According to transition-state theory on HSE06-D3(BJ)//r²SCAN+rVV10, MoF6 adsorbed on surface-chlorinated (-111)-oriented monoclinic HfO2 carrying 2.3 terminally bound and 6.9 bridge-bonded Cl per nm² (in-plane cell area 1.31 nm²) (remark: not checked against measurements; includes the strain of a crowded layer) has a log10 of the rate constant of molecular desorption in s⁻¹ (150 °C) of 11.7, a log10 of the rate constant of molecular desorption in s⁻¹ (250 °C) of 12.4, a log10 of the rate constant of molecular desorption in s⁻¹ (350 °C) of 12.8 and a log10 of the rate constant of molecular desorption in s⁻¹ (450 °C) of 13.1.